First-principles data

## TiIrGa5 [P4/mmm]
PBEsol results
elastic constant C33: 190.7 GPa
elastic constant C44: 45.72 GPa
Poisson's ratio (Hill average): 0.346

## Zr2Ni2Sb [P4/mbm]
PBEsol results
elastic constant C33: 185.5 GPa
elastic constant C44: 67.66 GPa
Poisson's ratio (Hill average): 0.325
longitudinal speed of sound in a polycrystal: 5.223 km/s
transverse speed of sound in a polycrystal: 2.660 km/s
elastic Debye temperature: 346.8 K

## Ti2Rh4Ni2B [I4/mmm]
PBEsol results
elastic constant C33: 344.5 GPa
elastic constant C44: 93.67 GPa
Poisson's ratio (Hill average): 0.323
longitudinal speed of sound in a polycrystal: 6.280 km/s
transverse speed of sound in a polycrystal: 3.210 km/s
elastic Debye temperature: 462.1 K

## BaMg2PtAu [I4mm]
PBEsol results
elastic constant C33: 93.18 GPa
elastic constant C44: 22.78 GPa
Poisson's ratio (Hill average): 0.344
longitudinal speed of sound in a polycrystal: 3.276 km/s
transverse speed of sound in a polycrystal: 1.597 km/s
elastic Debye temperature: 187.1 K

## MgLa3Al2 [P-3m1]
PBEsol results
elastic constant C33: 107.2 GPa
elastic constant C44: 23.52 GPa
Poisson's ratio (Hill average): 0.254
longitudinal speed of sound in a polycrystal: 4.061 km/s
transverse speed of sound in a polycrystal: 2.333 km/s
elastic Debye temperature: 256.1 K

## TaPt14Cu [P4/mmm]
PBEsol results
elastic constant C33: 381.3 GPa
elastic constant C44: 96.66 GPa
Poisson's ratio (Hill average): 0.355

## ordered Cd0.625Hg0.375Te [P-4]
PBEsol results
elastic constant C33: 52.39 GPa
elastic constant C44: 19.50 GPa
Poisson's ratio (Hill average): 0.350

## Ti4RhPd [P4/mmm]
PBEsol results
elastic constant C33: 205.3 GPa
elastic constant C44: 96.68 GPa
Poisson's ratio (Hill average): 0.309
longitudinal speed of sound in a polycrystal: 5.980 km/s
transverse speed of sound in a polycrystal: 3.143 km/s
elastic Debye temperature: 422.5 K

## Zr4Ag3 [I4/mmm]
PBEsol results
elastic constant C33: 134.9 GPa
elastic constant C44: 75.99 GPa
Poisson's ratio (Hill average): 0.330
longitudinal speed of sound in a polycrystal: 4.667 km/s
transverse speed of sound in a polycrystal: 2.352 km/s
elastic Debye temperature: 289.5 K

## La6RhCo2 [P-31m]
PBEsol results
elastic constant C33: 34.40 GPa
elastic constant C44: 7.72 GPa
Poisson's ratio (Hill average): 0.302
longitudinal speed of sound in a polycrystal: 2.452 km/s
transverse speed of sound in a polycrystal: 1.305 km/s
elastic Debye temperature: 139.9 K

## AgSnBi [I4mm]
PBEsol results
elastic constant C33: 68.59 GPa
elastic constant C44: 11.57 GPa
Poisson's ratio (Hill average): 0.419
longitudinal speed of sound in a polycrystal: 2.795 km/s
transverse speed of sound in a polycrystal: 1.044 km/s
elastic Debye temperature: 121.7 K

## Hf2NiCu3Al2 [P3m1]
PBEsol results
elastic constant C33: 278.3 GPa
elastic constant C44: 76.38 GPa
Poisson's ratio (Hill average): 0.273
longitudinal speed of sound in a polycrystal: 5.268 km/s
transverse speed of sound in a polycrystal: 2.946 km/s
elastic Debye temperature: 399.5 K

## BaNi3Zn2 [P6/mmm]
PBEsol results
elastic constant C33: 195.3 GPa
elastic constant C44: 52.30 GPa
Poisson's ratio (Hill average): 0.287

## ZnAl2SiAs4 [I-42m]
LDA results
elastic constant C33: 116.6 GPa
elastic constant C44: 57.67 GPa
Poisson's ratio (Hill average): 0.256
longitudinal speed of sound in a polycrystal: 5.625 km/s
transverse speed of sound in a polycrystal: 3.220 km/s
elastic Debye temperature: 382.5 K

## Ti4IrRh [P4/mmm]
PBEsol results
elastic constant C33: 264.2 GPa
elastic constant C44: 115.3 GPa
Poisson's ratio (Hill average): 0.276
longitudinal speed of sound in a polycrystal: 5.926 km/s
transverse speed of sound in a polycrystal: 3.295 km/s
elastic Debye temperature: 444.3 K

## YLuO3 [R3c]
PBEsol results
elastic constant C33: 188.8 GPa
elastic constant C44: 70.41 GPa
Poisson's ratio (Hill average): 0.305
longitudinal speed of sound in a polycrystal: 5.719 km/s
transverse speed of sound in a polycrystal: 3.030 km/s
elastic Debye temperature: 420.1 K

## Y3Au2Ga [P4/mmm]
r2SCAN results
elastic constant C33: 125.3 GPa
elastic constant C44: 40.25 GPa
Poisson's ratio (Hill average): 0.311
longitudinal speed of sound in a polycrystal: 3.884 km/s
transverse speed of sound in a polycrystal: 2.034 km/s
elastic Debye temperature: 238.2 K

## RhAu3Cu4 [C2/m]
PBEsol results
remark: doubtful: it relaxed to a cell whose proportions differ from the given one's by over 8%
elastic constant C33: 193.9 GPa
elastic constant C44: 93.82 GPa
Poisson's ratio (Hill average): 0.369
longitudinal speed of sound in a polycrystal: 4.213 km/s
transverse speed of sound in a polycrystal: 1.918 km/s
elastic Debye temperature: 268.8 K

## Ti2NbMoC4 [R-3m]
PBEsol results
elastic constant C33: 530.6 GPa
elastic constant C44: 226.3 GPa
Poisson's ratio (Hill average): 0.225
longitudinal speed of sound in a polycrystal: 9.242 km/s
transverse speed of sound in a polycrystal: 5.505 km/s
elastic Debye temperature: 836.2 K

## AsS2 [P-3m1]
rev-vdW-DF2 results
elastic constant C33: 41.86 GPa
elastic constant C44: 9.05 GPa
Poisson's ratio (Hill average): 0.317

## Te2As2S [R-3m]
rVV10 results
elastic constant C33: 42.53 GPa
elastic constant C44: 17.37 GPa
Poisson's ratio (Hill average): 0.251

## VMo4Si10 [I4/mmm]
PBEsol results
elastic constant C33: 501.7 GPa
elastic constant C44: 206.7 GPa
Poisson's ratio (Hill average): 0.171

## CaLa2CBi [P4/mmm]
HISS results
elastic constant C33: 115.8 GPa
elastic constant C44: 44.79 GPa
Poisson's ratio (Hill average): 0.207

## Ca3ZnAl3Ge2 [P-62m]
PBEsol results
elastic constant C33: 117.5 GPa
elastic constant C44: 56.66 GPa
Poisson's ratio (Hill average): 0.214
longitudinal speed of sound in a polycrystal: 5.641 km/s
transverse speed of sound in a polycrystal: 3.402 km/s
elastic Debye temperature: 410.3 K